Within RPBE//rev-vdW-DF2, H loss from adsorbed NH3 to give NH2* and H* on Ru(0001) after preadsorption of 1.3 C5H5 per nm² (supercell area of 1.59 nm²) is found to have an Ea from the adsorbed reactant of 1.29 eV and an Ea of the reverse step, with the products adsorbed apart as the reference of 1.39 eV.